monoclinic Mo2Mn2NaO10H3 (space group C2/m, No. 12)
functional: HSE06
calculated Eg: 3.5 eV

tetragonal Nb3Ba2KO10 (space group P4/mmm, No. 123)
functional: HSE06
calculated Eg: 2.8 eV

tetragonal PdSb2O4 (space group P4/ncc, No. 130)
functional: HSE06
calculated Eg: 1.1 eV

cubic ReNiBa2O6 (space group Fm-3m, No. 225)
functional: HSE06
calculated Eg: 1.3 eV

orthorhombic AuPdLa2 (space group Pmc2_1, No. 26)
functional: r²SCAN
calculated Eg: 0.0 eV

tetragonal V2HfCaO8 (space group I-4m2, No. 119)
functional: r²SCAN
calculated Eg: 3.0 eV

K2SeS5 (space group P1)
functional: HSE06
calculated Eg: 2.1 eV

monoclinic YNdI6 (space group C2, No. 5)
functional: r2SCAN+rVV10
remark: 4f levels left out
calculated Eg: 2.9 eV

tetragonal RuTlKF6 (space group I-4m2, No. 119)
functional: HSE06
calculated Eg: 2.6 eV

CoPdAs (space group P4/nmm)
functional: HSE06
calculated Eg: 0.0 eV

orthorhombic Ca2PO4Cl (space group Pbcm, No. 57)
functional: HSE06
calculated Eg: 7.0 eV

tetragonal InMn2AgSe4 (space group I-42m, No. 121)
functional: HSE06
calculated Eg: 2.2 eV

triclinic Te3Br (space group P-1, No. 2)
functional: HSE06
calculated Eg: 1.2 eV

ZrV6Sn6 (space group P6/mmm)
functional: r²SCAN
calculated Eg: 0.0 eV

orthorhombic Pu2PbKCl8 (space group Pmmm, No. 47)
functional: HSE06
calculated Eg: 0.1 eV

orthorhombic SrScO4B (space group Pnma, No. 62)
functional: HSE06
calculated Eg: 5.9 eV